[WOCl2(OH)(H2O)2] (solvent: water), octahedral, doublet | ωB97M-V/SMD//B3LYP-D4 with 12 explicit outer waters | total outer-water charge (IAO): 0.33 e
aqueous [VO2F2(OH)]²⁻, trigonal bipyramidal, singlet | ωB97M-V/SMD//B3LYP-D4 with 12 explicit outer waters | total outer-water charge (IAO): -0.48 e
[CrCl3(H2O)3] (solvent: water), octahedral, quartet | ωB97M-V/SMD//B3LYP-D4 with 12 explicit outer waters | total outer-water charge (IAO): 0.35 e
[Mn(C3H2O4)(H2O)4] (solvent: water), octahedral, sextet, ligand bound by 2 carboxyl O; ligand, in any protonation state: malonate | ωB97M-V/SMD//B3LYP-D4 with 12 explicit outer waters | total outer-water charge (IAO): 0.02 e
aqueous-phase [Al(CH3O3S)(H2O)5]2+, octahedral, singlet, ligand bound by 1 sulfuryl O; ligand, in any protonation state: methanesulfonate | ωB97M-V/SMD//B3LYP-D4 with 12 explicit outer waters | total outer-water charge (IAO): 0.78 e
[Ru(C10H8N2)(H2O)4]³⁺(aq), octahedral, doublet, ligand bound by 2 ring N; ligand, in any protonation state: 2,2′-bipyridine | ωB97M-V/SMD//B3LYP-D4 with 12 explicit outer waters | total outer-water charge (IAO): 0.70 e
TiF5(H2O)²⁻ (aq), octahedral, doublet | ωB97M-V/SMD//B3LYP-D4 with 12 explicit outer waters | total outer-water charge (IAO): -0.40 e
[Ba(H3SiO4)(H2O)7]⁺(aq), dodecahedral, singlet, ligand bound by 1 OH, protonated at O ×2 and coordinated O; ligand, in any protonation state: silicate | ωB97M-V/SMD//B3LYP-D4 with 12 explicit outer waters | total outer-water charge (IAO): 0.37 e
[Ru(HO2)3(H2O)3] (solvent: water), octahedral, doublet, ligand bound by 3 O, protonated at O ×3; ligand, in any protonation state: peroxide | ωB97M-V/SMD//B3LYP-D4 with 12 explicit outer waters | total outer-water charge (IAO): 0.01 e
[Zn(NH3)3(OH)]⁺(aq), tetrahedral, singlet | ωB97M-V/SMD//B3LYP-D4 with 12 explicit outer waters | total outer-water charge (IAO): -0.02 e
[Cu(C2H4N4)(OH)] (solvent: water), linear, singlet, ligand bound by 1 ring N, protonated at ring N; ligand, in any protonation state: 3-amino-1,2,4-triazole | ωB97M-V/SMD//B3LYP-D4 with 12 explicit outer waters | total outer-water charge (IAO): -0.14 e
SnCl2(OH)4²⁻ (aq), octahedral, singlet | ωB97M-V/SMD//B3LYP-D4 with 12 explicit outer waters | total outer-water charge (IAO): -0.53 e
WO2(C4H3O6)(OH)(H2O)²⁻ (aq), octahedral, singlet, ligand bound by 1 alcohol O and 1 carboxyl O, protonated at alcohol O; ligand, in any protonation state: L-tartrate | ωB97M-V/SMD//B3LYP-D4 with 12 explicit outer waters | total outer-water charge (IAO): -0.45 e
aqueous-phase [Fe(HS)(H2O)5]2+, octahedral, sextet; ligand, in any protonation state: sulfide | ωB97M-V/SMD//B3LYP-D4 with 12 explicit outer waters | total outer-water charge (IAO): 0.77 e
aqueous-phase [MoF(H2O)5]2+, octahedral, quartet | ωB97M-V/SMD//B3LYP-D4 with 12 explicit outer waters | total outer-water charge (IAO): 0.69 e
MoO3(C6H4O2)²⁻ (aq), trigonal bipyramidal, singlet, ligand bound by 2 phenolic O; ligand, in any protonation state: catecholate | ωB97M-V/SMD//B3LYP-D4 with 12 explicit outer waters | total outer-water charge (IAO): -0.45 e
aqueous-phase [Ga(C4H5O6)(H2O)5]2+, octahedral, singlet, ligand bound by 1 carboxyl O, protonated at alcohol O ×2 and carboxyl O; ligand, in any protonation state: L-tartrate | ωB97M-V/SMD//B3LYP-D4 with 12 explicit outer waters | total outer-water charge (IAO): 0.82 e
[AlCl2(OH)(H2O)3] (solvent: water), octahedral, singlet | ωB97M-V/SMD//B3LYP-D4 with 12 explicit outer waters | total outer-water charge (IAO): 0.13 e
[NbO(C2H6O7P2)(OH)(H2O)2] (solvent: water), octahedral, singlet, ligand bound by 2 phosphoryl O, protonated at alcohol O and phosphoryl O ×2; ligand, in any protonation state: 1-hydroxyethane-1,1-diphosphonate | ωB97M-V/SMD//B3LYP-D4 with 12 explicit outer waters (remark: a species often fell apart among outer waters) | total outer-water charge (IAO): 0.23 e
[Ba(C2H6O7P2)(H2O)6] (solvent: water), capped square antiprismatic, singlet, ligand bound by 1 alcohol OH and 2 phosphoryl O, protonated at coordinated alcohol O and phosphoryl O ×2; ligand, in any protonation state: 1-hydroxyethane-1,1-diphosphonate | ωB97M-V/SMD//B3LYP-D4 with 12 explicit outer waters | total outer-water charge (IAO): 0.05 e
[WO2(C3H3O4)(OH)(H2O)] (solvent: water), octahedral, singlet, ligand bound by 2 carboxyl O, protonated at carboxyl O; ligand, in any protonation state: malonate | ωB97M-V/SMD//B3LYP-D4 with 12 explicit outer waters | total outer-water charge (IAO): 0.17 e
aqueous [TaO(C2H4NO2)(OH)3]⁻, octahedral, singlet, ligand bound by 1 amine N and 1 carboxyl O; ligand, in any protonation state: glycinate | ωB97M-V/SMD//B3LYP-D4 with 12 explicit outer waters | total outer-water charge (IAO): -0.29 e
aqueous-phase [HfCl2(H2O)5]2+, pentagonal bipyramidal, singlet | ωB97M-V/SMD//B3LYP-D4 with 12 explicit outer waters | total outer-water charge (IAO): 0.81 e
aqueous-phase [TiO(C3H4O4)(H2O)4]2+, octahedral, singlet, ligand bound by 1 carboxyl O, protonated at carboxyl O ×2; ligand, in any protonation state: malonate | ωB97M-V/SMD//B3LYP-D4 with 12 explicit outer waters | total outer-water charge (IAO): 0.85 e